First-principles data

| Formula | Case | Functional | Remark | Stable charge state with the Fermi level at the VBM of monolayer WS$_{2}$ [e] | Charge state with the lowest formation energy for E$_{F}$ at the CBM of ML WS$_{2}$ [e] |
|---|---|---|---|---|---|
| •O=Hf2 center near the interface of a-HfO$_{2}$ with single-layer WS$_{2}$ | within non-crystalline HfO$_{2}$, 1.5 Å from interface no. 2 | HISS | one site in one model; shallow levels aren't counted | 1 | -1 |